Computed values

Pd₄Au₇ (#2) was studied in SevenNet-l3i5 (machine-learned potential), where its lowest zone-center optical phonon frequency (negative if imaginary) equals 49.43 cm⁻¹.
Within PET-OMAD-S (machine-learned potential), HfNbIn (I4mm) is found to have a lowest zone-center optical phonon frequency (negative if imaginary) of 137.8 cm⁻¹.
Within SevenNet-0 (machine-learned potential), Ca₂RhN₂ (#139) is found to have a lowest zone-center optical phonon frequency (negative if imaginary) of 113.5 cm⁻¹.
NbNi₂Zn₃ (#123) was studied in PET-OMat-S (machine-learned potential), where its lowest zone-center optical phonon frequency (negative if imaginary) equals 113.0 cm⁻¹.
La₂Pt₃NiIn₂ (#156) was studied in PET-OMat-S (machine-learned potential), where its lowest zone-center optical phonon frequency (negative if imaginary) equals 49.11 cm⁻¹.
GaAl2C (P63/mmc) was studied in GGA-PBEsol, where its lowest zone-center optical phonon frequency (negative if imaginary) equals 41.01 cm⁻¹.
YTaO₄ (#31) was studied in MACE-MPA-0 (machine-learned potential), where its lowest zone-center optical phonon frequency (negative if imaginary) equals 46.02 cm⁻¹.
Co₅NiGa₆ (#65) was studied in GGA-PBEsol, where its lowest zone-center optical phonon frequency (negative if imaginary) equals 101.4 cm⁻¹.
TiMo₂ (#164) was studied in GGA-PBEsol, where its lowest zone-center optical phonon frequency (negative if imaginary) equals 194.6 cm⁻¹.
Within MACE-MPA-0 (machine-learned potential), CuGa₂AsSe₂ (#36) is found to have a lowest zone-center optical phonon frequency (negative if imaginary) of 43.74 cm⁻¹.
NaHgF3 (R3c) was studied in PET-MAD-S 1.6 (machine-learned potential), where its lowest zone-center optical phonon frequency (negative if imaginary) equals 75.12 cm⁻¹.
InGa₂BAs₄ (#8) was studied in MACE-MPA-0 (machine-learned potential), where its lowest zone-center optical phonon frequency (negative if imaginary) equals 60.51 cm⁻¹.
Ga₆PAs₅ (#5) was studied in GGA-PBEsol, where its lowest zone-center optical phonon frequency (negative if imaginary) equals 74.90 cm⁻¹.
Within SevenNet-0 (machine-learned potential), HgZn2S3 (R3m) is found to have a lowest zone-center optical phonon frequency (negative if imaginary) of 39.12 cm⁻¹.
Within MACE-MPA-0+D3(BJ) (machine-learned potential), ZrS2I2 (C2/m) is found to have a lowest zone-center optical phonon frequency (negative if imaginary) of 46.00 cm⁻¹.
Within GGA-PBEsol, HfMoSi (#189) is found to have a lowest zone-center optical phonon frequency (negative if imaginary) of 77.92 cm⁻¹.